Computed values

Within DFT-r2SCAN, SrRh₅As₂ (strontium rhodium arsenide) (space group Immm) is found to have a ΔHf of -0.6 eV/atom.